1. orthorhombic MgLaNiAl (Cmc2_1): r2SCAN unit-cell parameter a 4.408 angstrom, unit-cell edge length b 9.836 angstrom, unit-cell parameter c 7.516 angstrom, ρ 5.073 g/cm³, mean nearest-neighbor separation 2.604 angstrom, smallest interatomic separation 2.603 angstrom
2. B11 TiAg, Sn_Ti, 1 of 16 replaced: r2SCAN unit-cell parameter a 2.901 angstrom, unit-cell parameter c 8.198 angstrom, average distance from the dopant site to its 12 nearest neighbors 2.903 angstrom, change in average atomic volume 0.637 %
3. PtTe2 (P-3m1), Ge substituting for Te, 1 in 18: r2SCAN unit-cell parameter a 4.041 angstrom, unit-cell parameter c 5.422 angstrom, average distance from the dopant site to its 3 nearest neighbors 2.571 angstrom, change in average atomic volume -2.252 %
4. tetragonal Pt8Au (I4/mmm): r2SCAN unit-cell parameter a 8.397 angstrom, unit-cell parameter c 3.961 angstrom
5. monoclinic CaLaGeSn (C2): r2SCAN unit-cell parameter a 4.730 angstrom, unit-cell edge length b 11.40 angstrom, unit-cell parameter c 4.248 angstrom, ρ 5.367 g/cm³, mean nearest-neighbor separation 2.989 angstrom, average bond length from Ca to its 7 closest atoms 3.278 angstrom
6. rhombohedral tantalum disulfide (R-3m): r2SCAN+rVV10 unit-cell parameter a 3.365 angstrom, unit-cell parameter c 36.09 angstrom [measured: a = 3.32 Å (γ, C19 type, X-ray diffraction)]
7. cubic TbCu4In (F-43m): PBEsol unit-cell parameter a 7.134 angstrom
8. K2NiF4-type Ca2SiO4 (I4/mmm), Pd substituting for Ca, 25% Pd: HSE06 unit-cell parameter a 3.638 angstrom, unit-cell parameter c 11.48 angstrom, average distance from the dopant site to its 9 nearest neighbors 2.530 angstrom, change in average atomic volume 2.173 %
9. rhombohedral Y8CGe3Te4 (R-3m), As_Ge, 1 of 6 replaced: r2SCAN unit-cell parameter a 8.309 angstrom, unit-cell parameter c 21.15 angstrom, average distance from the dopant site to its 6 nearest neighbors 2.887 angstrom, change in average atomic volume -0.457 %
10. tetragonal CaPd2Au4 (I4/mmm), Cd_Pd, 1 of 8 replaced: r2SCAN unit-cell parameter a 6.974 angstrom, unit-cell parameter c 5.391 angstrom, average distance from the dopant site to its 10 nearest neighbors 2.849 angstrom, change in average atomic volume 1.097 %
11. monoclinic MgZnSSe (Pm): r2SCAN unit-cell parameter a 6.945 angstrom, unit-cell edge length b 4.001 angstrom, unit-cell parameter c 13.07 angstrom, β (conventional cell) 90.31 deg
12. tetragonal Zr4NiP (P4/mcc), Pt_Ni, x_Pt = 12.5%: r2SCAN unit-cell parameter a 6.471 angstrom, unit-cell parameter c 5.346 angstrom, average distance from the dopant site to its 10 nearest neighbors 2.788 angstrom, change in average atomic volume 0.577 %